First-principles data

Si, In-Al pair (In$_{\mathrm{Si}}$–Al$_{\mathrm{Si}}$), charge -1, spin 1/2, about C3v symmetry, nucleus: Si with 3 Si at 2.33 to 2.34 Å and 1 In at 2.52 Å, 4.17 Å from the atom with the most spin, mean of 3 alike by r2SCAN on HSE06 geometries → spin density integrated over the atom's Voronoi cell 0.032 electrons